Crystal  System  Theory  Remark  Result
α-In₂Se₃-type monolayer In₂SSe₂ (S-In-Se-In-Se, bottom to top)  polar form = fourfold metal below, reversed form = fourfold metal above, evaluated at the polar form's lattice  DFT (r2SCAN)  not checked against measurements  relative energy (polar phase set to zero) 6.70 meV per 5-atom cell; electrostatic potential offset of the upper vacuum from the lower vacuum 1.555 V
α-In₂Se₃-structured In₂S₃ single layer  at -4% biaxial strain, in a form with sixfold metals and the middle anion off-centre, on the polar form's lattice  DFT (PBEsol)  not checked against measurements  relative energy (polar phase set to zero) -141.30 meV per 5-atom cell
AlInSe₂Te monolayer (α-In₂Se₃ type, Se-Al-Te-In-Se bottom to top)  vs. polar structure (tetrahedral metal below), oppositely polarized structure, lattice relaxed separately  DFT (PBEsol)  not checked against measurements; rough, as the gap is nearly or fully closed; the gap closes away from the polar form, so it's sensitive to the k-mesh; the polar form is unstable  relative energy (polar phase set to zero) -167.66 meV per 5-atom cell
α-In₂Se₃-structured In₂O₃ single layer  lowest form kept from a search in a 2×1 cell, on the polar form's lattice, space group P-3m1  r2SCAN+rVV10  not checked against measurements; the polar form has no barrier to reversal; only roughly relaxed, and may have returned to the polar or another known form  relative energy (polar phase set to zero) -364.00 meV per 5-atom cell; magnitude of the electrostatic potential step across it 0.01 V; separation of the two outermost atomic planes 4.39 Å
α-In₂Se₃-structured Al₂O₃ single layer  second-lowest form kept from a search in a 3×1 cell, on the polar form's lattice, space group P1  r2SCAN+rVV10  not checked against measurements; only roughly relaxed, and may have returned to the polar or another known form  relative energy (polar phase set to zero) -25.00 meV per 5-atom cell; magnitude of the electrostatic potential step across it 0.04 V; separation of the two outermost atomic planes 4.18 Å
α-In₂Se₃-structured Al₂Te₃ single layer  in a form that is polar, but stacked as AbBaC, on its own relaxed lattice  r2SCAN+rVV10  not checked against measurements  relative energy (polar phase set to zero) 2.75 meV per 5-atom cell
GaInSSe₂ monolayer (α-In₂Se₃ type, Se-Ga-S-In-Se bottom to top)  E(AbCaB) − E(polar, fourfold metal below), AbCaB with sixfold metals and centred middle anion on its own relaxed lattice  DFT (PBEsol)  not checked against measurements  relative energy (polar phase set to zero) 512.64 meV per 5-atom cell